{"compound": "amorphous La2Si2O7", "system": "one Ne atom", "method": "rev-vdW-DF2 on r2SCAN+rVV10 geometries", "remark": "not checked against measurements; a learned potential made the glass; in some cells the energy may include a settling of the glass, or the top is approximate, as no saddle converged, or the gas only turns or shifts at the saddle, or counted from a lower form of the glass, or a structure isn't fully relaxed", "5-cell median of the bottleneck energy on the easiest diffusion path through the glass, relative to the most stable site [eV]": 1.50}